Simulation summary

1. Ca3Pd2In3Ge (#189): GGA-PBEsol formation energy -0.61 eV per atom
2. LaY2Ni4Zn2(010) slab (#12), 4.1 Å slab: HSE (remark: doubtful) D(E) averaged from about 0.2 eV below to about 0.2 eV above E_F 0.458 states/eV per atom
3. Ca2Mg5Y(100) slab (#139), 8.0 Å slab: r²SCAN+D3(BJ)-ATM surface formation energy 0.83 J/m²
4. Sn2Pt3S3Se7 (#156), neutral platinum monovacancy (site 1 of 3), supercell of 45 atoms: rVV10 D(E) averaged from about 0.4 eV below to about 0.4 eV above E_F 0.322 states/eV per atom